With DFT-PBE, we obtain for MnNiAs2 (P-3m1) (-1.2% biaxial strain in the (0001) plane) (remark: not the ground state) a net spin moment of 0.56 Bohr magnetons per atom. With PBE+U, we obtain for rhombohedral Co<sub>3</sub>V<sub>4</sub>KO<sub>12</sub> (R-3) a net spin moment of 0.60 Bohr magnetons per atom. Calculations on monoclinic FeCr<sub>3</sub>Na<sub>4</sub>O<sub>8</sub> (C2) with DFT-r2SCAN yield a net spin moment of 0.12 Bohr magnetons per atom. With DFT-r2SCAN, we obtain for trigonal NiAgMgF<sub>6</sub> (P-31c) a net spin moment of 0.33 Bohr magnetons per atom.